First-principles data

formula  space group  system  method  remark  result
GaAl4P4As  I-4  neutral Ga-on-P antisite, 40-atom cell  OFR2  -  net spin magnetisation per cell 1.995 μ_B; highest spin magnetic moment among all atomic sites 0.329 μ_B
Mg6CdZnS8  P4/mmm, #123  neutral vacant Mg site (site 2 of 3), 32-atom simulation cell  PBEsol+U  doubtful: the moment doesn't fit the electron count, so bands are partly filled on this k-mesh  net spin magnetisation per cell 1.569 μ_B; highest spin magnetic moment among all atomic sites 0.129 μ_B
Sc2TaNbO8  C2  N substituting for O (site 4 of 4), 1 in 32  r²SCAN  -  net spin magnetisation per cell 1 μ_B; highest spin magnetic moment among all atomic sites 0.636 μ_B
NaAgF4  Fmmm, #69  Mg on the Na site, substituted fraction x = 1/4  MVS  -  net spin magnetisation per cell 1.001 μ_B; highest spin magnetic moment among all atomic sites 0.209 μ_B
AlB3N4  P-43m, #215  neutral N self-interstitial, 32-atom simulation cell  N12  -  net spin magnetisation per cell 1 μ_B; highest spin magnetic moment among all atomic sites 0.306 μ_B
AgNCO  R-3, #148  Fe on the Ag site, substituted fraction x = 1/6  SCAN+rVV10  -  net spin magnetisation per cell 3 μ_B; highest spin magnetic moment among all atomic sites 2.913 μ_B
Pd2Ni  I4/mmm, #139  neutral vacant Ni site, 27-atom simulation cell  r²SCAN+rVV10  doubtful  net spin magnetisation per cell 13.85 μ_B
Zr3GeO8  I-42m, #121  Ga on the Zr site (4-fold site), substituted fraction x = 1/12  AM05+U  doubtful  net spin magnetisation per cell 0.885 μ_B; highest spin magnetic moment among all atomic sites 0.075 μ_B
KNa2LaCl6  R3, #146  neutral vacant Cl site (site 2 of 2), 30-atom simulation cell  LDA  doubtful: the moment doesn't fit the electron count, so bands are partly filled on this k-mesh  net spin magnetisation per cell 0.783 μ_B; highest spin magnetic moment among all atomic sites 0.458 μ_B
ramsdellite TiO2  Pnma, #62  P on the O site (site 1 of 2), substituted fraction x = 1/16  r²SCAN+D3(BJ)-ATM  -  net spin magnetisation per cell 1 μ_B; highest spin magnetic moment among all atomic sites 0.478 μ_B
Na3VO3S  R3c  Cl substituting for S, 1 in 4  r²SCAN  -  net spin magnetisation per cell 0.999 μ_B; highest spin magnetic moment among all atomic sites 0.830 μ_B
hexagonal ZnTiO3  -  Mg on the Ti site, substituted fraction x = 1/8  r²SCAN+D3(BJ)  -  net spin magnetisation per cell 2 μ_B; highest spin magnetic moment among all atomic sites 0.213 μ_B
CaFAt  -  Lu substituting for Ca in a sheet, 1 in 8  GGA-PBEsol  doubtful: the moment doesn't fit the electron count, so bands are partly filled on this k-mesh  net spin magnetisation per cell 0.778 μ_B; highest spin magnetic moment among all atomic sites 0.159 μ_B
LiAgAl2S4  I-4, #82  P on the S site, substituted fraction x = 1/16  r²SCAN+D3(BJ)-ATM  -  net spin magnetisation per cell 1 μ_B; highest spin magnetic moment among all atomic sites 0.370 μ_B
Mg2BrI3  Pm, #6  neutral vacant I site (site 3 of 3), 24-atom simulation cell  r²SCAN+D3(BJ)  -  net spin magnetisation per cell 1 μ_B; highest spin magnetic moment among all atomic sites 0.090 μ_B
Cd3ZnS2Te2  Pmm2  neutral Cd vacancy (next to 4 Te), 32-atom cell  TASK  doubtful: the moment doesn't fit the electron count, so bands are partly filled on this k-mesh  net spin magnetisation per cell 0.667 μ_B; highest spin magnetic moment among all atomic sites 0.155 μ_B
wurtzite ZnS  P6_3mc, #186  Ir on the Zn site, substituted fraction x = 1/18  optB86b-vdW  -  net spin magnetisation per cell 3 μ_B; highest spin magnetic moment among all atomic sites 1.609 μ_B
zircon-type ScVO4  I41/amd  Pb substituting for Sc, 25% Pb  MS-B86bl  doubtful: the moment doesn't fit the electron count, so bands are partly filled on this k-mesh  net spin magnetisation per cell 0.664 μ_B; highest spin magnetic moment among all atomic sites 0.202 μ_B
VBr2I  Cmcm, #63  S on the Br site, substituted fraction x = 1/16  r²SCAN+D3(BJ)  -  net spin magnetisation per cell 15 μ_B; highest spin magnetic moment among all atomic sites 1.942 μ_B
SrH2O2  Pnma, #62  Sc on the Sr site, substituted fraction x = 1/8  r²SCAN+D3(BJ)  -  net spin magnetisation per cell 1 μ_B; highest spin magnetic moment among all atomic sites 0.027 μ_B
GdTaO4  P2/c, #13  Nb on the Ta site, substituted fraction x = 1/4  r²SCAN  -  net spin magnetisation per cell 28 μ_B; highest spin magnetic moment among all atomic sites 6.750 μ_B
SiO2  P6_322, #182  Mg on the Si site, doped with 25% magnesium  GGA-PBEsol  -  net spin magnetisation per cell 2 μ_B; highest spin magnetic moment among all atomic sites 0.439 μ_B
AsNbO4  P-1, #2  neutral Cu interstitial, 36-atom simulation cell  r²SCAN+D3(BJ)  doubtful  net spin magnetisation per cell 1 μ_B
SiS2  -  Ga on the Si site in a sheet, doped with 11.1% gallium  mBEEF  doubtful  net spin magnetisation per cell 0.500 μ_B; highest spin magnetic moment among all atomic sites 0.036 μ_B